## CdHgMg$_{2}$Te$_{4}$ (Pm, monoclinic), neutral magnesium vacancy (site 1 of 2), 32-atom cell
LDA results
largest spin moment on one atom: 0.001 μB

## Cl$_{6}$Cs$_{2}$Re (Fm-3m, cubic)
r2SCAN results
largest spin moment on one atom: 2.485 μB

## Ba$_{2}$CoCuO$_{6}$ (P-3m1, trigonal)
PBEsol results
largest spin moment on one atom: 0.735 μB

## AgBiMo$_{2}$O$_{8}$ (I-4, tetragonal), substitutional lead impurity at the silver site, 1 in 4
r2SCAN results
largest spin moment on one atom: 0.083 μB